Simulation summary

formula  case  functional  remark  core-level Zn 2p3/2 binding-energy shift (relative to Zn bonded to 2 C in gaseous ZnMe2) [eV]
bare, unpassivated amorphous InGaZnO4  Zn atom (in CH3Zn; bonded to C, and to 2 O of the surface) of reacted ZnMe2 (split into CH3Zn (on O) and CH3 (on In)), adsorbate coverage of 0.86 per nm²  PBEsol ΔSCF on r2SCAN+rVV10 geometries  not checked against measurements; one small patch, and a learned potential made the glass; other products may be lower  -1.45